formula, space group, system, theory, surface energy [J/m²]
Cu2BiBS4, "P3_121, #152", (10-12) facet, DFT (r2SCAN), 0.28